At the LAK on r2SCAN geometries level, an O atom (bonded to 3 In; 3.61 Å from the defect) at an O vacancy (charge +2; the missing O was bonded to 2 In and 1 Ga; nearest metals Ga at 1.3 Å, In at 2.4 Å, In at 2.5 Å, Zn at 2.9 Å and In at 3.3 Å) in In-Ga-Zn oxide (amorphous, 10:1:1 metal atomic ratio) (remark: such values missed their lab check; a learned potential made the glass; includes a lasting rearrangement of the glass) shows a quadrupole coupling C_Q of ¹⁷O of 3.14 MHz. According to LAK on r2SCAN geometries, an O atom (bonded to 2 In, 1 Ga and 1 Zn at 1.98 to 2.24 Å) in In-Ga-Zn oxide (amorphous, 1:3:2 metal atomic ratio) (quenched structure 6, no defects) (remark: such values missed their lab check; a learned potential made the glass) has a quadrupole coupling C_Q of ¹⁷O of 2.94 MHz. According to LAK on r2SCAN geometries, an O atom (bonded to 2 Ga and 1 Zn at 1.82 to 1.97 Å) in amorphous Ga-Zn oxide (Ga:Zn = 1:1) (defect-free, quenched sample 6) (remark: such values missed their lab check; a learned potential made the glass) has a quadrupole coupling C_Q of ¹⁷O of 4.22 MHz. At the LAK on r2SCAN geometries level, an O atom (bonded to 2 Ga and 1 Zn; 3.97 Å from the defect) at an O vacancy holding two H (charge 0; as two H on metals; the missing O was bonded to 3 Ga; nearest metals Ga at 1.7 Å, Ga at 1.9 Å, Ga at 2.0 Å, Ga at 3.2 Å and Zn at 3.2 Å) in amorphous GaZnO_x (Ga/Zn = 5/1) (remark: such values missed their lab check; a learned potential made the glass; includes a lasting rearrangement of the glass) shows a quadrupole coupling C_Q of ¹⁷O of 4.63 MHz. At the DFT (r2SCAN) level, an O atom (bonded to 1 In and 2 Ga; 3.32 Å from the defect) at an O vacancy (charge 0; the missing O was bonded to 2 In and 2 Ga; nearest metals Ga at 1.0 Å, Ga at 2.2 Å, In at 2.2 Å, In at 2.8 Å and Ga at 3.2 Å) in amorphous In-Ga oxide (In:Ga = 1:5) (remark: such values missed their lab check; a learned potential made the glass; the sign means little, as η is near 1) shows a quadrupole coupling C_Q of ¹⁷O of -3.73 MHz and a field-gradient asymmetry η of 0.96. According to HSE06 on r2SCAN geometries, an O atom (bonded to 1 In and 3 Zn; 3.47 Å from the defect) (the higher in coupling of 2 such) at an O vacancy with one H 4.2 Å away (charge -1; as H on metal; the missing O was bonded to 2 In and 2 Zn; the metals nearest to the vacant site are In at 1.6 Å, Zn at 2.0 Å, Zn at 2.5 Å, In at 3.1 Å and Zn at 3.3 Å) in amorphous InZnO_x (In/Zn = 1/2) (remark: such values missed their lab check; a learned potential made the glass; it may ionize in a larger cell; metals trap two of the electrons, and in HSE06 such forms are almost never as stable as charge +1) has a quadrupole coupling C_Q of ¹⁷O of -1.73 MHz. According to DFT (r2SCAN), an O atom (bonded to 3 In; 2.84 Å from the defect) at interstitial H (charge -1; as H on metal; nearest metals In at 1.8 Å, In at 1.9 Å, In at 2.9 Å, In at 3.2 Å and In at 3.3 Å) in amorphous InGaO_x (In/Ga = 3/1) (remark: such values missed their lab check; a learned potential made the glass; usually not the lowest form at this charge) has a quadrupole coupling C_Q of ¹⁷O of 6.62 MHz and a field-gradient asymmetry η of 0.35. At the DFT (r2SCAN) level, an O atom (bonded to 1 In, 1 Ga and 1 Zn; 2.67 Å from the defect) at interstitial H (charge +1; as a hydroxyl; nearest metals In at 2.5 Å, Zn at 2.5 Å, In at 2.6 Å, In at 2.8 Å and In at 3.0 Å) in In-Ga-Zn oxide (amorphous, 4:1:1 metal atomic ratio) (remark: such values missed their lab check; a learned potential made the glass) shows a quadrupole coupling C_Q of ¹⁷O of 4.62 MHz and a field-gradient asymmetry η of 0.66. At the HSE06 on r2SCAN geometries level, an O atom (bonded to 2 In and 2 Zn; 2.82 Å from the defect) at interstitial H (charge -1; as H on metal; nearest metals Zn at 1.7 Å, Zn at 1.7 Å, Zn at 2.1 Å, In at 3.4 Å and Zn at 3.5 Å) in amorphous In-Zn oxide (In:Zn = 1:1) (remark: such values missed their lab check; a learned potential made the glass; usually not the lowest form at this charge; includes a lasting rearrangement of the glass; the sign means little, as η is near 1) shows a quadrupole coupling C_Q of ¹⁷O of 1.73 MHz. According to LAK on r2SCAN geometries, an O atom (bonded to 1 In and 2 Ga; 2.86 Å from the defect) at interstitial H (charge -1; as a hydroxyl; nearest metals Ga at 2.4 Å, Ga at 2.5 Å, In at 2.6 Å, Ga at 2.8 Å and In at 3.2 Å) in amorphous In-Ga-Zn oxide (In:Ga:Zn = 2:3:1) (remark: such values missed their lab check; a learned potential made the glass; the structure isn't a minimum in HSE06; metals trap two of the electrons, and in HSE06 such forms are almost never as stable as charge +1) has a quadrupole coupling C_Q of ¹⁷O of 3.81 MHz. According to DFT (r2SCAN), an O atom (neighbours Zn at 1.92 Å (which has 4 O), Zn at 1.92 Å (4 O), Zn at 1.96 Å (4 O), In at 2.15 Å (6 O); 2.64 Å from the defect) at an O vacancy (charge +2; the missing O was bonded to 1 Ga and 2 Zn; nearest metals Zn at 2.3 Å, Zn at 2.4 Å, Ga at 2.5 Å, Zn at 2.9 Å and Ga at 3.0 Å) in In-Ga-Zn oxide (amorphous, 1:3:6 metal atomic ratio) (remark: such values missed their lab check; a learned potential made the glass) has a quadrupole coupling C_Q of ¹⁷O of 1.87 MHz and a field-gradient asymmetry η of 0.33. According to DFT (r2SCAN), an O atom (bonded to 3 In; 2.90 Å from the defect) at an O vacancy holding one H (charge +1; as H on metal; the missing O was bonded to 2 In and 1 Ga; nearest metals Ga at 1.9 Å, In at 2.3 Å, In at 2.6 Å, In at 3.2 Å and In at 3.4 Å) in amorphous In-Ga oxide (In:Ga = 2:1) (remark: such values missed their lab check; a learned potential made the glass) has a quadrupole coupling C_Q of ¹⁷O of 4.19 MHz and a field-gradient asymmetry η of 0.24. At the DFT (r2SCAN) level, an O atom (bonded to 3 Ga; 2.34 Å from the defect) at interstitial H (charge +1; as a hydroxyl; nearest metals Zn at 2.4 Å, Zn at 2.5 Å, Ga at 2.6 Å, Zn at 2.7 Å and Ga at 3.0 Å) in amorphous Ga-Zn oxide (Ga:Zn = 2:1) (remark: such values missed their lab check; a learned potential made the glass; includes a lasting rearrangement of the glass) shows a quadrupole coupling C_Q of ¹⁷O of 6.29 MHz and a field-gradient asymmetry η of 0.44. According to HSE06 on r2SCAN geometries, an O atom (bonded to 1 In and 3 Zn; 2.89 Å from the defect) at an O vacancy holding one H (charge +1; as H on metal; the missing O was bonded to 2 In and 2 Zn; nearest metals Zn at 1.7 Å, In at 2.0 Å, In at 2.6 Å, Zn at 2.8 Å and Zn at 3.0 Å) in In-Ga-Zn oxide (amorphous, 5:1:6 metal atomic ratio) (remark: such values missed their lab check; a learned potential made the glass) has a quadrupole coupling C_Q of ¹⁷O of 2.87 MHz. At the DFT (r2SCAN) level, an O atom (bonded to 3 In and 1 Zn; 2.75 Å from the defect) at interstitial H (charge -1; as H on metal; nearest metals In at 1.9 Å, In at 2.0 Å, In at 2.8 Å, Zn at 3.0 Å and In at 3.2 Å) in amorphous InZnO_x (In/Zn = 5/1) (remark: such values missed their lab check; a learned potential made the glass; usually not the lowest form at this charge; includes a lasting rearrangement of the glass) shows a quadrupole coupling C_Q of ¹⁷O of 2.32 MHz and a field-gradient asymmetry η of 0.63. According to DFT (r2SCAN), an O atom (bonded to 2 Ga and 1 Zn; 2.76 Å from the defect) at interstitial H (charge -1; as a hydroxyl; nearest metals Zn at 2.4 Å, Ga at 2.6 Å, Zn at 2.6 Å, Ga at 2.6 Å and Zn at 3.0 Å) in amorphous GaZnO_x (Ga/Zn = 1/2) (remark: such values missed their lab check; a learned potential made the glass; metals trap two of the electrons, and in HSE06 such forms are almost never as stable as charge +1) has a quadrupole coupling C_Q of ¹⁷O of 5.77 MHz and a field-gradient asymmetry η of 0.48. According to HSE06 on r2SCAN geometries, an O atom (bonded to 3 In; 2.75 Å from the defect) at an O vacancy holding two H (charge +2; as one H on metal and a hydroxyl; the missing O was bonded to 4 In; nearest metals In at 2.1 Å, In at 2.1 Å, In at 2.4 Å, In at 2.6 Å and In at 3.5 Å) in In2O3 in the amorphous phase (remark: such values missed their lab check; a learned potential made the glass) has a quadrupole coupling C_Q of ¹⁷O of 5.24 MHz. According to HSE06 on r2SCAN geometries, an O atom (bonded to 1 Ga and 2 Zn; 3.63 Å from the defect) at an O vacancy holding one H (charge +1; as H on metal; the missing O was bonded to 1 Ga and 3 Zn; nearest metals Ga at 1.7 Å, Zn at 2.0 Å, Zn at 2.3 Å, Zn at 2.4 Å and Zn at 3.4 Å) in amorphous GaZnO_x (Ga/Zn = 1/5) (remark: such values missed their lab check; a learned potential made the glass) has a quadrupole coupling C_Q of ¹⁷O of 5.25 MHz. According to DFT (r2SCAN), an O atom (bonded to 1 In and 2 Ga; 2.99 Å from the defect) at an O vacancy (charge 0; the missing O was bonded to 3 Ga; nearest metals Ga at 1.4 Å, Ga at 1.9 Å, Ga at 2.3 Å, In at 3.4 Å and Ga at 3.7 Å) in amorphous InGaO_x (In/Ga = 1/1) (remark: such values missed their lab check; a learned potential made the glass) has a quadrupole coupling C_Q of ¹⁷O of 4.90 MHz and a field-gradient asymmetry η of 0.06. According to DFT (r2SCAN), an O atom (bonded to 1 In, 1 Ga and 2 Zn; 3.88 Å from the defect) at an O vacancy holding one H (charge +1; as H on metal; the missing O was bonded to 2 Ga and 1 Zn; nearest metals Ga at 1.8 Å, Zn at 2.2 Å, Ga at 2.9 Å, Zn at 3.1 Å and Zn at 3.2 Å) in In-Ga-Zn oxide (amorphous, 1:1:2 metal atomic ratio) (remark: such values missed their lab check; a learned potential made the glass; includes a lasting rearrangement of the glass) has a quadrupole coupling C_Q of ¹⁷O of 5.10 MHz and a field-gradient asymmetry η of 0.35. According to r2SCAN with semicore states, an O atom (bonded to 1 In, 2 Ga and 1 Zn at 2.00 to 2.19 Å) in amorphous In-Ga-Zn oxide (In:Ga:Zn = 1:2:1) (defect-free, quenched sample 5) (remark: such values missed their lab check; a learned potential made the glass) has a quadrupole coupling C_Q of ¹⁷O of -1.61 MHz. At the HSE06 on r2SCAN geometries level, an O atom (bonded to 2 In and 2 Ga; 3.04 Å from the defect) at an O vacancy (charge 0; the missing O was bonded to 1 In and 2 Ga; nearest metals Ga at 1.5 Å, In at 1.5 Å, Ga at 2.5 Å, Ga at 3.3 Å and In at 3.4 Å) in amorphous InGaO_x (In/Ga = 1/2) (remark: such values missed their lab check; a learned potential made the glass) shows a quadrupole coupling C_Q of ¹⁷O of -1.45 MHz. At the HSE06 on r2SCAN geometries level, an O atom (bonded to 2 In and 2 Zn; 3.33 Å from the defect) at an O vacancy holding one H (charge +1; as H on metal; the missing O was bonded to 1 In and 2 Zn; nearest metals Zn at 1.7 Å, Zn at 1.7 Å, Zn at 2.8 Å, In at 3.0 Å and In at 3.3 Å) in In-Ga-Zn oxide (amorphous, 1:1:4 metal atomic ratio) (remark: such values missed their lab check; a learned potential made the glass; includes a lasting rearrangement of the glass) shows a quadrupole coupling C_Q of ¹⁷O of -1.74 MHz. According to r2SCAN with semicore states, an O atom (bonded to 2 In and 2 Zn at 1.93 to 2.20 Å) in In-Ga-Zn oxide (amorphous, 2:1:1 metal atomic ratio) (quenched structure 8, no defects) (remark: such values missed their lab check; a learned potential made the glass; the sign means little, as η is near 1) has a quadrupole coupling C_Q of ¹⁷O of -0.64 MHz. According to r2SCAN with semicore states, an O atom (bonded to 4 Zn at 1.96 to 2.08 Å) in amorphous InZnO_x (In/Zn = 1/3) (quenched structure 6, no defects) (remark: such values missed their lab check; a learned potential made the glass) has a quadrupole coupling C_Q of ¹⁷O of 1.92 MHz. At the DFT (r2SCAN) level, an O atom (bonded to 3 In and 1 Zn; 3.60 Å from the defect) at an O vacancy holding one H (charge +1; as H on metal; the missing O was bonded to 3 In; nearest metals In at 1.7 Å, In at 2.0 Å, In at 3.3 Å, Zn at 3.5 Å and In at 3.6 Å) in amorphous InZnO_x (In/Zn = 2/1) (remark: such values missed their lab check; a learned potential made the glass; includes a lasting rearrangement of the glass) shows a quadrupole coupling C_Q of ¹⁷O of -2.46 MHz and a field-gradient asymmetry η of 0.31. According to DFT (r2SCAN), an O atom (bonded to 4 Zn; 2.77 Å from the defect) at interstitial H (charge -1; as H on metal; nearest metals Zn at 1.6 Å, Zn at 1.7 Å, Zn at 2.4 Å, Zn at 2.5 Å and In at 3.1 Å) in amorphous InZnO_x (In/Zn = 1/5) (remark: such values missed their lab check; a learned potential made the glass; usually not the lowest form at this charge) has a quadrupole coupling C_Q of ¹⁷O of 2.57 MHz and a field-gradient asymmetry η of 0.38. According to LAK on r2SCAN geometries, an O atom (bonded to 3 Ga; 3.54 Å from the defect) at an O vacancy holding one H (charge -1; as H on metal; the missing O was bonded to 3 Ga; nearest metals Ga at 1.4 Å, Ga at 1.7 Å, Ga at 2.1 Å, Ga at 3.1 Å and Ga at 3.5 Å) in Ga2O3 in the amorphous phase (remark: such values missed their lab check; a learned potential made the glass; metals trap two of the electrons) has a quadrupole coupling C_Q of ¹⁷O of 4.97 MHz. At the DFT (r2SCAN) level, an O atom (bonded to 2 In and 2 Zn; 3.34 Å from the defect) at an O vacancy with one H 4.3 Å away (charge +1; as H on metal; the missing O was bonded to 3 Ga and 1 Zn; the metals nearest to the vacant site are Ga at 2.1 Å, Zn at 2.2 Å, Ga at 2.4 Å, Ga at 2.5 Å and Ga at 3.1 Å) in InGaZnO4 in a low-density amorphous state at 5.53 g/cm³ (remark: such values missed their lab check; a learned potential made the glass; the structure isn't a minimum in HSE06) shows a quadrupole coupling C_Q of ¹⁷O of 2.45 MHz and a field-gradient asymmetry η of 0.13. At the DFT (r2SCAN) level, an O atom (bonded to 1 In and 2 Ga; 2.59 Å from the defect) at interstitial H (charge -1; as a hydroxyl; nearest metals Ga at 2.2 Å, Ga at 2.7 Å, Ga at 2.7 Å, Ga at 2.8 Å and In at 3.0 Å) in In-Ga-Zn oxide (amorphous, 1:4:1 metal atomic ratio) (remark: such values missed their lab check; a learned potential made the glass; metals trap two of the electrons, and in HSE06 such forms are almost never as stable as charge +1; includes a lasting rearrangement of the glass) shows a quadrupole coupling C_Q of ¹⁷O of 6.47 MHz and a field-gradient asymmetry η of 0.36. At the LAK on r2SCAN geometries level, an O atom (bonded to 2 In and 2 Ga; 3.36 Å from the defect) at an O vacancy holding one H (charge -1; as H on metal; the missing O was bonded to 1 In, 1 Ga and 1 Zn; nearest metals In at 1.7 Å, Ga at 1.8 Å, Ga at 2.7 Å, Ga at 3.1 Å and In at 3.7 Å) in In-Ga-Zn oxide (amorphous, 3:2:1 metal atomic ratio) (remark: such values missed their lab check; a learned potential made the glass; metals trap two of the electrons, and in HSE06 such forms are almost never as stable as charge +1; includes a lasting rearrangement of the glass) shows a quadrupole coupling C_Q of ¹⁷O of 3.61 MHz. At the DFT (r2SCAN) level, an O atom (bonded to 5 In; to 4 In without the defect; 2.82 Å from the defect) at an O vacancy (charge 0; the missing O was bonded to 4 In; nearest metals In at 2.0 Å, In at 2.1 Å, In at 2.2 Å, In at 2.6 Å and Ga at 3.5 Å) in In-Ga-Zn oxide (amorphous, 3:1:2 metal atomic ratio) (remark: such values missed their lab check; a learned potential made the glass; includes a lasting rearrangement of the glass) shows a quadrupole coupling C_Q of ¹⁷O of 1.43 MHz and a field-gradient asymmetry η of 0.88.